Simulation summary

With DFT (r2SCAN), we obtain for HfSiC2 (space group P-4m2) (+0.75% biaxial strain in the (001) plane) a strain energy per atom of 1.272 meV per atom and an average in-plane stress (tensile positive) of 2.037 GPa.
With MACE-MPA-0 (machine-learned potential), we obtain for rock-salt LaTe (space group Fm-3m) (-1.5% biaxial strain in the (111) plane) a strain energy per atom of 2.381 meV per atom and an average in-plane stress (tensile positive) of -0.741 GPa.
Calculations on C15 HfW2 (-0.5% uniaxial strain along [111]) with PET-OMAD-S (machine-learned potential) yield a strain energy per atom of 0.338 meV per atom and a uniaxial tensile stress (negative in compression) of -1.199 GPa.
Calculations on B2PSb (space group R3m) (-1.5% uniaxial strain along [0001]) with MACE-MPA-0 (machine-learned potential) yield a strain energy per atom of 2.167 meV per atom and a uniaxial tensile stress (negative in compression) of -3.010 GPa.